Computed values

With r2SCAN+rVV10, we obtain for the (01-11) surface of CaP2O6N2H6 (space group P-3) a specific surface energy of 0.5 J m-2.

With r2SCAN, we obtain for tetragonal Hf16Zr8Ge7RuO64 (space group P-42m) a crystallographic density Dx of 8.29 g/cm3, an energy above the lowest-energy combination of other phases of 31 meV atom⁻¹ and a cohesion energy of 7.03 eV per atom.

Calculations on hexagonal Rb5NaAl3O3(BO3)3 (space group P-6) with a learned potential, on slabs that it relaxed and DFT didn't yield a weighted surface energy ⟨γ⟩ from the Wulff construction (slabs optimised with an ML potential, not with DFT) of 0.44 J m-2, a surface area share of the dominant form in the equilibrium morphology (slabs relaxed by ML potential, not DFT) of 77 %, a flatness of the Wulff polyhedron based on surface slabs relaxed only with a machine-learned force field of 1, an equilibrium crystal shape (ECS) elongation from MLFF-relaxed slabs without DFT relaxation of 2.42 and an ECS sphericity from MLFF-relaxed slabs without DFT relaxation of 0.83.

With r2SCAN, we obtain for the tetragonal Y5Os4Ge10(111) surface (space group P4/mbm) a specific surface energy of 1.5 J m-2.

Calculations on the high-temperature germanium disulphide(001) surface with r2SCAN+rVV10 yield an IP of 6.7 eV.

When BaSe3 (P-421m) is measured, the density is 5.52 g/cm³ (BaS3 type, X-ray powder diffraction). With r2SCAN+rVV10, we obtain for tetragonal BaSe3 (barium triselenide) (space group P-42_1m) a crystallographic density Dx of 5.52 g/cm3, an energy above the lowest-energy combination of other phases of -43 meV atom⁻¹ and a cohesion energy of 3.85 eV per atom.

Calculations on trigonal CsSc2S3 (space group P-3m1) with LDA yield a B0 of 70 GPa.

Calculations on the (2-1-11) surface of SrCa2Al6C6 (space group P-31m) with PET-MAD, on structures that it relaxed and DFT didn't (remark: on (2−1−11), O next to Ca and Sr, H to C, Ca and Sr) yield an activation energy for H2O* dissociation (ML potential energies and geometries) of 0.01 eV and an energy of the H2O dissociation transition state, optimised and evaluated with a machine-learned interatomic potential of -0.88 eV.

Calculations on orthorhombic CsMo30Sb12P24 (space group Pmm2) with r2SCAN+rVV10, for its lowest face yield a specific surface energy of 0.16 J m-2 and a work function Φ of 2.59 eV.

Calculations on orthorhombic MgC7 (space group Cmmm) with r2SCAN yield a net magnetic moment μ of 0.0 Bohr magnetons per atom.

Calculations on Na3Y4AgSe4S4 (space group Cm) with the study of doping limits (r2SCAN, against HSE06's band edges) yield a lowest Fermi level attainable by p-type doping, referenced to the VBM of 0.78 eV, an n-type Fermi-level pinning position below the conduction band edge of 1.30 eV and a minimum of the electron and hole doping limits of 0.78 eV.

Calculations on rhombohedral Co3Ge2 (space group R-3m) with r2SCAN yield a crystallographic density Dx of 8.24 g/cm3, an energy above the lowest-energy combination of other phases of 58 meV atom⁻¹, a cohesion energy of 4.40 eV per atom and a density of states at the Fermi energy of 0.38 per eV per atom.

With r2SCAN+rVV10, we obtain for orthorhombic CuBS2 (space group Pca2_1) an E_form of -0.5 eV per atom.

With r2SCAN, we obtain for a neutral oxygen vacancy in cubic Bi3Ge3O11 (space group Pn-3) (O-rich regime) a defect formation energy of -0.2 eV.

With HSE06, we obtain for tetragonal Ra2Ba2O(O2)3 (space group P4/mmm) a net magnetic moment μ of 0.0 Bohr magnetons per atom.

With r2SCAN, we obtain for monoclinic MnFeSi2As2 (space group C2/m) an E_form of -0.1 eV per atom.

Calculations on monoclinic Mg3NiO4 (space group Cm) with r2SCAN+U yield a net magnetic moment μ of 0.0 Bohr magnetons per atom.

With r2SCAN+rVV10, we obtain for triclinic W7Se22 (space group P1) an E_form of -0.4 eV per atom.

With r2SCAN, we obtain for Ag4TeS5 (space group I4/m) an E_form of 0.0 eV per atom.

Calculations on rhombohedral PtOsP8F24 (space group R3m) with HSE06+D3 yield a net magnetic moment μ of 0.0 Bohr magnetons per atom.

Calculations on the (001) surface of LiCr4N5 (space group I4/m) with r2SCAN yield a workfunction of 4.2 eV.

With r2SCAN, we obtain for tetragonal CaBe(CO3)2 (space group P-4) an E_form of -2.2 eV per atom.

Calculations on tetragonal IrPd2Al2Sb (space group P4/nmm) with PBEsol yield a net magnetic moment μ of 0.0 Bohr magnetons per atom.

Calculations on a neutral gallium vacancy in hexagonal ZrAuGa (space group P6_3mc) (Ga-rich regime) with r2SCAN yield a defect formation energy of 2.7 eV.